Calculated properties

SiH3SiH2* on Ni/Si-terminated NiSi(111) precovered with 1.7 CH2CHCH2/nm², 1.16 nm² cell
functional: RPBE//rev-vdW-DF2
remark: the same calculation in rev-vdW-DF2 missed its lab check on clean surfaces
formation energy relative to SiH4(g) and H2(g): -0.27 eV
change in adsorption energy relative to the clean surface (positive = weaker binding): 0.11 eV

near-interface Si vacancy, HfO2/SiO2 on (110) Si, 4.4 Å into the Si from interface 1, the upper (110) face of Si against SiO2, at a site bonded to 4 Si, Fermi level at the VBM of Si, against Si
functional: hybrid DFT (HSE06)
remark: one site in one model; not checked against measurements
ΔHf (q = +2): 3.90 eV
ΔHf (q = -1): 4.51 eV

near-interfacial O_i defect in the a-Al2O3/single-layer MoS2 heterostructure, 2.1 Å into the amorphous Al2O3 from interface 1, bonded to 1 Al + 1 O at charge +2, bonded to 2 Al + 1 H at charge -2, Fermi level at the VBM of monolayer MoS2, against O2 molecules
functional: r2SCAN+rVV10
remark: one site in one model; not checked against measurements
ΔHf (q = 0): 1.06 eV

SiH3SiH2* on Rh(211) at an acac precoverage of 1.7 nm⁻², 1.78 nm² cell, acac: acetylacetonate
functional: RPBE//rev-vdW-DF2
remark: the same calculation in rev-vdW-DF2 missed its lab check on clean surfaces
formation energy relative to SiH4(g) and H2(g): -0.83 eV

OCFO/Ir(100) adsorption system
functional: rev-vdW-DF2
remark: this method missed its lab check
E_f (vs. H2O(g), CH4(g), HF(g), H2(g)): 1.52 eV

interstitial oxygen near the interface between amorphous HfO2 and the underlying amorphous InGa3Zn2O8, 0.7 Å into the amorphous HfO2 from interface 1, bonded to 2 O at charge +2, bonded to 2 Hf + 2 Zn at charge -2, Fermi level at the VBM of amorphous InGa3Zn2O8, against O2 molecules
functional: hybrid DFT (HSE06)
remark: one site in one model; not converged with the cell's size; not checked against measurements
ΔHf (q = +2): -1.85 eV
ΔHf (q = +1): -0.61 eV

In-site W near the a-HfO2/a-In3GaZn2O8 interface, 0.7 Å into the amorphous In3GaZn2O8 from interface 2, at a site bonded to 6 O, Fermi level at the VBM of amorphous In3GaZn2O8, against bcc W and tetragonal In
functional: DFT (r2SCAN)
remark: one site in one model; not checked against measurements
ΔHf (q = +1): -1.81 eV

Cu(P(CH3)3)Cp adsorbed on Al-terminated θ-CuAl2(001) precovered with 6.6 CH3 per nm², 1.83 nm² cell
functional: rev-vdW-DF2
remark: this method missed its lab check on clean surfaces
formation energy (against Cu(P(CH3)3)Cp(g)): -0.62 eV

HCO* on Mo(110) at an acac precoverage of 2.3 nm⁻², 1.75 nm² cell, acac: acetylacetonate
functional: RPBE//rev-vdW-DF2
remark: the same calculation in rev-vdW-DF2 missed its lab check on clean surfaces; the layer rearranges into a higher form than its reference, and a lower one may exist; the layer has a lower arrangement that the search missed
formation energy relative to CH4(g), H2O(g) and H2(g): 1.52 eV

Co/Si-terminated CoSi2(110) with adsorbed CCH2NH2
functional: optB88-vdW//rev-vdW-DF2
remark: the same calculation in rev-vdW-DF2 missed its lab check
formation energy relative to CH4(g), NH3(g) and H2(g): 2.02 eV

CH2C adsorbed on Al/Rh-terminated RhAl(110) precovered with 4.9 AlCl per nm², 1.01 nm² cell
functional: rev-vdW-DF2
remark: this method missed its lab check on clean surfaces
formation energy relative to CH4(g) and H2(g): 2.84 eV
change in adsorption energy relative to the clean surface (positive = weaker binding): 0.20 eV

Hf on Si's site near the interface of monoclinic HfO2(001) on amorphous SiO2, 1.6 Å into the amorphous SiO2 from interface 2, at a site bonded to 4 O, Fermi level at the VBM of monoclinic HfO2, against hcp Hf and Si
functional: HISS
remark: one site in one model; includes a wider rearrangement of the stack; not converged with the cell's size; a hybrid's energy for a metal is a doubtful reference; not checked against measurements
ΔHf (q = -2): 12.96 eV

Al-vacancy defect near the interface of pseudomorphically strained Al0.25Ga0.75N on GaN(0001), 6.1 Å into the Al0.25Ga0.75N from interface 2, the N face, (000-1), of GaN against Al0.25Ga0.75N, at a site bonded to 4 N, Fermi level at the VBM of GaN, against fcc Al
functional: HISS
remark: one site in one model; not converged with the cell's size; a hybrid's energy for a metal is a doubtful reference; not checked against measurements
ΔHf (q = -3): 16.39 eV

O interstitial in amorphous In-Zn-O (In:Zn = 2:1), at a site where it rests at charge 0 as a peroxide ion, with O bonded to In at 2.11 Å, In at 2.23 Å, and O bonded to Zn at 1.97 Å, In at 2.20 Å, Fermi level at the conduction band minimum, against ½O2
functional: HISS
remark: a learned potential made the glass; not checked against measurements, and a related check on crystals missed; one site in one model; includes a lasting rearrangement of the glass
charged-state formation energy (q = -2): -1.72 eV

Si vacancy near the Al2O3/Si(001) interface, 0.2 Å into the Si from interface 1, the upper (001) face of Si against Al2O3, at a site bonded to 2 O + 2 Si, Fermi level at the VBM of Si, against Si
functional: DFT (r2SCAN)
remark: one site in one model; includes a wider rearrangement of the stack; not converged with the cell's size; not checked against measurements
ΔHf (q = -1): 2.36 eV

CH2 on the (10-15) surface of ruthenium precovered with 7.4 CH3 species per nm², 1.35 nm² cell
functional: rev-vdW-DF2
remark: this method missed its lab check on clean surfaces
formation energy relative to CH4(g) and H2(g): 0.95 eV
change in adsorption energy relative to the clean surface (positive = weaker binding): 0.60 eV

near-interface Ga vacancy, SiO2 on the polar faces of GaN, 3.3 Å into the GaN from interface 1, the Ga face, (0001), of GaN against SiO2, at a site bonded to 4 N, Fermi level at the VBM of GaN, against α-Ga
functional: DFT (r2SCAN)
remark: one site in one model; a broken-symmetry spin state; not checked against measurements
ΔHf (q = +1): 7.15 eV

O vacancy near the interface in Al2O3/SiO2/Si(001), 0.9 Å into the amorphous SiO2 from interface 4, the lower (001) face of Si against SiO2, at a site bonded to 2 Si, Fermi level at the VBM of Si, against O2 molecules
functional: hybrid DFT (HSE06)
remark: one site in one model; includes a wider rearrangement of the stack; not checked against measurements
ΔHf (q = +2): 6.73 eV

Hf on Si's site near the interface of HfO2 on Si(001), 0.4 Å into the amorphous HfO2 from interface 2, the lower (001) face of Si against HfO2, at a site bonded to 2 O + 2 Si, Fermi level at the VBM of Si, against hcp Hf and Si
functional: HISS
remark: one site in one model; includes a wider rearrangement of the stack; a hybrid's energy for a metal is a doubtful reference; not checked against measurements
ΔHf (q = +1): -0.89 eV
ΔHf (q = 0): -0.24 eV
ΔHf (q = -1): 1.65 eV

atomic H on Al–Ir-terminated IrAl(110) in the presence of 7.8 preadsorbed H per nm², 1.02 nm² cell
functional: r2SCAN+rVV10//rev-vdW-DF2
remark: the same calculation in rev-vdW-DF2 missed its lab check on clean surfaces
ΔE_form, H2(g) reference: -0.70 eV
change in adsorption energy relative to the clean surface (positive = weaker binding): 0.03 eV

NH2 on Si-terminated tetragonal WSi2(112) with 7.2 preadsorbed N atoms per nm², 1.24 nm² cell
functional: r2SCAN+rVV10//rev-vdW-DF2
remark: the same calculation in rev-vdW-DF2 missed its lab check on clean surfaces; the surface itself rearranges
formation energy relative to NH3(g) and H2(g): -1.29 eV
change in adsorption energy relative to the clean surface (positive = weaker binding): -0.11 eV

interstitial H near the interface of amorphous Al2O3 on SnO(001), 0.2 Å into the SnO from interface 1, bonded to 1 O at charge +1, bonded to 1 Sn at charge -1, Fermi level at the VBM of SnO, against H2 molecules
functional: r2SCAN+rVV10
remark: one site in one model; not checked against measurements
ΔHf (q = +1): 0.12 eV
ΔHf (q = 0): 1.51 eV
ΔHf (q = -1): 0.97 eV

CH3CO* on Al-terminated NiAl(100)
functional: r2SCAN+rVV10//rev-vdW-DF2
remark: the same calculation in rev-vdW-DF2 missed its lab check
formation energy relative to CH4(g), H2O(g) and H2(g): 0.50 eV

SiHI2 adsorbed on the CH3CH(CH3)O-precovered, Si-terminated C54-TiSi2(111) surface (4.4 CH3CH(CH3)O/nm²), 1.36 nm² cell
functional: optB88-vdW//rev-vdW-DF2
remark: the same calculation in rev-vdW-DF2 missed its lab check on clean surfaces; the surface itself rearranges; the layer rearranges into a higher form than its reference, and a lower one may exist; the layer has a lower arrangement that the search missed; the search may have missed a lower arrangement of the layer
formation energy relative to HI(g), SiH4(g) and H2(g): -0.77 eV
change in adsorption energy relative to the clean surface (positive = weaker binding): 1.72 eV

adsorbed SiH2I on Si-terminated NiSi2(111) carrying 7.8 pre-adsorbed Cl per nm², 1.15 nm² cell
functional: RPBE//rev-vdW-DF2
remark: the same calculation in rev-vdW-DF2 missed its lab check on clean surfaces; the surface itself rearranges
formation energy relative to SiH4(g), HI(g) and H2(g): 1.19 eV
change in adsorption energy relative to the clean surface (positive = weaker binding): 2.12 eV

Al-site Mg near the a-Al2O3/a-InGaZnO4 interface, 0.5 Å into the amorphous Al2O3 from interface 2, at a site bonded to 4 O, Fermi level at the VBM of amorphous InGaZnO4, against hcp Mg and fcc Al
functional: HISS
remark: one site in one model; a hybrid's energy for a metal is a doubtful reference; not checked against measurements
ΔHf (q = +1): 2.08 eV
ΔHf (q = -1): 5.41 eV

MoO adsorbed on silicon-terminated Mo3Si(110) after deposition of 14.8 at./nm² of silicon, 1.35 nm² cell
functional: optB88-vdW//rev-vdW-DF2
remark: the same calculation in rev-vdW-DF2 missed its lab check on clean surfaces; the surface itself rearranges; an adsorbed state may be short-lived; the layer has a lower arrangement that the search missed
E_f [reference phases: Mo(s), H2O(g), H2(g)]: -0.43 eV
change in adsorption energy relative to the clean surface (positive = weaker binding): -0.24 eV

As_Al near the Al2O3/cation-terminated In0.5Ga0.5As(001) interface, 1.5 Å into the amorphous Al2O3 from interface 1, the upper cation-terminated (001) face of In0.5Ga0.5As against Al2O3, at a site bonded to 4 O, Fermi level at the VBM of In0.5Ga0.5As, against grey As and fcc Al
functional: HISS
remark: one site in one model; a hybrid's energy for a metal is a doubtful reference; not checked against measurements
ΔHf (q = 0): 4.29 eV

W on Si's site near the interface of SiO2 on Si(001) (model 3), 1.4 Å into the amorphous SiO2 from interface 2, at a site bonded to 4 O, Fermi level at the VBM of Si, against bcc W and Si
functional: HISS
remark: one site in one model; includes a wider rearrangement of the stack; a hybrid's energy for a metal is a doubtful reference; not checked against measurements
ΔHf (q = -1): 7.44 eV

AlH2(N(CH3)3) adsorbed on Al-terminated D023-ZrAl3(110)
functional: RPBE//rev-vdW-DF2
remark: the same calculation in rev-vdW-DF2 missed its lab check
reaction energy to form it from solid aluminum and gaseous CH4, NH3 and H2: 2.52 eV

Cl interstitial in amorphous In-Ga-O (In:Ga = 1:5), at a site where it rests at charge -1 as a chloride ion, with Cl bonded to In at 2.57 Å, In at 2.94 Å, Fermi level at the conduction band minimum, against ½Cl2
functional: hybrid DFT (HSE06)
remark: a learned potential made the glass; not checked against measurements; one site in one model; includes a lasting rearrangement of the glass
charged-state formation energy (q = -1): -1.09 eV

O-site N near the a-HfO2/a-InGaZn4O7 interface, 0.7 Å into the amorphous HfO2 from interface 2, at a site bonded to 3 Hf, Fermi level at the VBM of amorphous InGaZn4O7, against N2 molecules and O2 molecules
functional: hybrid DFT (HSE06)
remark: one site in one model; the defect moves or rebonds away from this site; not converged with the cell's size; its depth differs with its charge; not checked against measurements
ΔHf (q = +4): -4.16 eV